First-principles data

Q: What does DD-RSH-CAM give for hafnium tungstate (P-3m1) (biaxial ε∥ = +2%, (0001) plane)?
A: The calculated smallest direct gap is 6.526 eV.

Task: estimate the LDA result for KCaHgSb (P-43m).
Answer: calculated smallest direct gap 0.941 eV

Q: What does PBE0-1/3 give for copper aluminum selenide (P42/m)?
A: The calculated smallest direct gap is 5.425 eV.
Experiment gives CuAlSe2 (I-42d) a band gap of 2.6 eV.

Q: What does HSE06+D3 give for LiO2Br (P42/ncm) (biaxial ε∥ = -1.2%, (001) plane)?
A: The calculated smallest direct gap is 3.109 eV.

Task: estimate the LDA result for Li6PO5I (F-43m) (+3% biaxial (001) strain at constant perpendicular cell length).
Answer: calculated smallest direct gap 4.959 eV

Task: estimate the r2SCAN result for C26H18Se2 (P-1).
Answer: calculated smallest direct gap 2.090 eV

Q: What does SCAN0 give for ZrSeS (P-4m2) (+1% [100] uniaxial strain)?
A: The calculated smallest direct gap is 1.566 eV.

Q: What does r2SCAN+D3(BJ) give for C5H5NO3S (P21/c) (external pressure of 1.5 GPa)?
A: The calculated smallest direct gap is 3.142 eV.

Task: estimate the r2SCANh result for KCO2H (Cmcm) (+2% biaxial strain in the (100) plane, other dimensions held).
Answer: calculated smallest direct gap 5.816 eV and optical transition energy (median) 14.22 eV

Task: estimate the GW (G0W0 from r2SCAN) result for AsSb3S3Te3 (Pm).
Answer: calculated smallest direct gap 0.489 eV

Task: estimate the HSE03 result for BaMg2P2O8 (P-3) (biaxial ε∥ = -3%, (0001) plane).
Answer: calculated smallest direct gap 6.521 eV

Q: What does LDA give for Ba3CaO4 (Cmmm)?
A: The calculated smallest direct gap is 1.722 eV.

Q: What does HSE06+D3 give for InSeCl (Pmmn)?
A: The calculated smallest direct gap is 1.699 eV and the optical transition energy (median) is 6.412 eV.

Q: What does SCAN0 give for NaYO2 (R-3m)?
A: The calculated smallest direct gap is 7.223 eV.

Task: estimate the HSE06+D3(BJ) result for SnSi3Sb4S4 (P1).
Answer: calculated smallest direct gap 1.425 eV

Task: estimate the PBEsol0 result for MgMoN2 (P63/mmc) (+1% [11-20] uniaxial strain).
Answer: calculated smallest direct gap 3.084 eV

Q: What does r2SCANh give for Hf2NbVO8F2 (Cm) (external pressure of 4 GPa)?
A: The calculated smallest direct gap is 4.393 eV.

Q: What does GW (G0W0 from HSE06) give for ScAl3C3 (P63/mmc)?
A: The calculated smallest direct gap is 2.486 eV.

Q: What does ωB97X give for C4H12F4O2Se2Sn2 (P-1) (+1.2% [100] uniaxial strain)?
A: The calculated smallest direct gap is 9.608 eV.

Task: estimate the r2SCAN result for zircon-type yttrium vanadate.
Answer: calculated smallest direct gap 3.300 eV
In experiments on it, the band gap is 3.8 eV.

Q: What does TPSS give for PbCd4Te5 (R3m)?
A: The calculated smallest direct gap is 1.070 eV.

Task: estimate the PBEsol result for CsZnCdBO3Cl2 (R3) (external pressure of 0.5 GPa).
Answer: calculated smallest direct gap 3.719 eV

Q: What does HSE06+D3(BJ) give for GaSH (P1)?
A: The calculated smallest direct gap is 3.542 eV.

Q: What does HSE06 give for SrAg2SnS3Se (P1)?
A: The calculated smallest direct gap is 1.861 eV.